a (001)-oriented SbS2 surface (C2/m, no. 12) was studied in r2SCAN+rVV10, where its χ (semilocal DFT) equals 3.98 eV and its E_vac − E_VBM (semilocal DFT) equals 5.19 eV.
a (100)-oriented spinel MgGa2O4 surface (Fd-3m, no. 227) was studied in r2SCAN+rVV10, where its χ (semilocal DFT) equals 2.73 eV and its E_vac − E_VBM (semilocal DFT) equals 6.81 eV.
Within r2SCAN+rVV10, a (110)-oriented sodalite-type Ca4Al6O13 surface (remark: a learned potential puts a cut that couldn't be used 1.15 J/m² lower) is found to have a χ (semilocal DFT) of 2.47 eV and an E_vac − E_VBM (semilocal DFT) of 6.90 eV.
a (110)-oriented NaAlTe2 surface (I4/mcm, no. 140) was studied in r2SCAN+rVV10 (remark: about 1.7 eV more on a face of like energy), where its χ (semilocal DFT) equals 2.35 eV and its E_vac − E_VBM (semilocal DFT) equals 4.09 eV.
a (001)-oriented CuGa3As2Se2 surface (P-4m2, no. 115) was studied in r2SCAN+rVV10, where its χ (semilocal DFT) equals 4.33 eV and its E_vac − E_VBM (semilocal DFT) equals 4.79 eV.
a (100)-oriented orthorhombic YMnO3 surface was studied in r2SCAN, where its χ (semilocal DFT) equals 3.66 eV and its E_vac − E_VBM (semilocal DFT) equals 4.61 eV.
a (100)-oriented PrSbO4 surface (P21/c, no. 14) was studied in r2SCAN+rVV10 (remark: about 1.2 eV more on a face of like energy; 4f levels left out), where its χ (semilocal DFT) equals 3.08 eV and its E_vac − E_VBM (semilocal DFT) equals 6.15 eV.
Within r2SCAN+rVV10, a (110)-oriented KInSe2 surface (I-42d, no. 122) is found to have a χ (semilocal DFT) of 3.56 eV and an E_vac − E_VBM (semilocal DFT) of 5.35 eV.
The (010) surface of LiInSe2 (Pna21) was studied in r2SCAN, where its χ (semilocal DFT) equals 4.15 eV and its E_vac − E_VBM (semilocal DFT) equals 6.34 eV.
The (001) surface of PbTbCuSe3 (Pnma) was studied in r2SCAN+rVV10 (remark: 4f levels left out), where its χ (semilocal DFT) equals 2.87 eV and its E_vac − E_VBM (semilocal DFT) equals 4.37 eV.
a (0001)-oriented TlSbTe2 surface (R-3m, no. 166) was studied in r2SCAN+rVV10 (remark: about 0.7 eV more on a face of like energy), where its χ (semilocal DFT) equals 3.49 eV and its E_vac − E_VBM (semilocal DFT) equals 3.69 eV.
Within r2SCAN+rVV10, the (0001) surface of Sn2Sb2Te5 (P-3m1) is found to have a χ (semilocal DFT) of 4.24 eV and an E_vac − E_VBM (semilocal DFT) of 4.55 eV.
Within r2SCAN+rVV10, a (110)-oriented Cs2HgGeTe4 surface (I-42m, no. 121) (remark: about 2.0 eV more on a face of like energy) is found to have a χ (semilocal DFT) of 2.54 eV and an E_vac − E_VBM (semilocal DFT) of 3.12 eV.
Within r2SCAN+rVV10, the (001) surface of YO(OH) (P21/m) is found to have a χ (semilocal DFT) of 0.14 eV and an E_vac − E_VBM (semilocal DFT) of 4.87 eV.
a (100)-oriented PdAsSe surface (Pbcn, no. 60) was studied in r2SCAN+rVV10, where its χ (semilocal DFT) equals 4.92 eV and its E_vac − E_VBM (semilocal DFT) equals 5.47 eV.
a (001)-oriented SrSiO3 surface (P212121, no. 19) was studied in r2SCAN, where its χ (semilocal DFT) equals 0.59 eV and its E_vac − E_VBM (semilocal DFT) equals 6.03 eV.
Within r2SCAN+rVV10, a (110)-oriented chalcopyrite BeGeAs2 surface is found to have a χ (semilocal DFT) of 4.32 eV and an E_vac − E_VBM (semilocal DFT) of 5.19 eV.
Within r2SCAN+rVV10, a (110)-oriented LiGe2N3 surface (Cmc21, no. 36) (remark: about 0.4 eV more on a face of like energy) is found to have a χ (semilocal DFT) of 2.53 eV and an E_vac − E_VBM (semilocal DFT) of 6.01 eV.
a (001)-oriented PrBi2O4Cl surface (P4/mmm, no. 123) was studied in r2SCAN+rVV10 (remark: 4f levels left out), where its χ (semilocal DFT) equals 5.42 eV and its E_vac − E_VBM (semilocal DFT) equals 7.02 eV.
Within r2SCAN+rVV10, a (001)-oriented ReTe2 surface (P-1, no. 2) is found to have a χ (semilocal DFT) of 3.97 eV and an E_vac − E_VBM (semilocal DFT) of 4.06 eV.
a (10-14)-oriented KLaTe2 surface (R-3m, no. 166) was studied in r2SCAN+rVV10 (remark: about 0.5 eV less on a face of like energy), where its χ (semilocal DFT) equals 3.02 eV and its E_vac − E_VBM (semilocal DFT) equals 4.94 eV.
Within r2SCAN+rVV10, a (100)-oriented ordered ZnTe0.5Se0.5 surface (P-4m2, no. 115) is found to have a χ (semilocal DFT) of 3.99 eV and an E_vac − E_VBM (semilocal DFT) of 5.49 eV.
Within r2SCAN+rVV10, the (100) surface of Li2TeO4 (P4122) is found to have a χ (semilocal DFT) of 3.51 eV and an E_vac − E_VBM (semilocal DFT) of 6.79 eV.
Within r2SCAN+rVV10, the (100) surface of LaLuO3 (Pnma) is found to have a χ (semilocal DFT) of 0.99 eV and an E_vac − E_VBM (semilocal DFT) of 5.62 eV.